First-principles data

Q: What does ωB97X-D3(BJ) give for the gas-phase ligand exchange TaCl5 + Al(N(CH3)2)3 → Ta(N(CH3)2)Cl4 + Al(N(CH3)2)2Cl?
A: The entropy of reaction at 298 K and 1 bar is 32.8 J/(mol K) and the zero-point energy correction to the reaction enthalpy is 1.3 kJ/mol.

Q: What does ωB97X-D3(BJ) give for the gas-phase addition of SiH4 to WOF4 to form W(SiH3)(OH)F4?
A: The entropy of reaction at 298 K and 1 bar is -120.3 J/(mol K) and the zero-point energy correction to the reaction enthalpy is 11.9 kJ/mol.

Q: What does ωB97X-D3(BJ) (ωB97X-V for some structures) give for the gas-phase oxidative addition Ru(cymene) + HI → RuH(cymene)I (cymene: p-cymene)?
A: The entropy of reaction at 298 K and 1 bar is -160.7 J/(mol K) and the zero-point energy correction to the reaction enthalpy is 14.7 kJ/mol.

Task: estimate the ωB97X-D3(BJ) result for the gas-phase ligand exchange RuOF4 + SiH3N(CH3)2 → RuO(N(CH3)2)F3 + SiH3F.
Answer: entropy of reaction at 298 K and 1 bar -1.1 J/(mol K) and zero-point energy correction to the reaction enthalpy 0.8 kJ/mol